formula, space group, system, method, remark, result
orthorhombic Pt3Si, -, "Ga substitutional on Si (Ga_Si), 1/8 substitution", r2SCAN+rVV10+SOC, -, electronic DOS in a window of about ±0.4 eV centered on the Fermi energy 0.315 states/eV per atom
Ag2In2Sn, "P4/mbm, #127", "(100) facet, t_film = 12.3 Å", DFT-r2SCAN, doubtful, electronic DOS in a window of about ±0.2 eV centered on the Fermi energy 0.381 states/eV per atom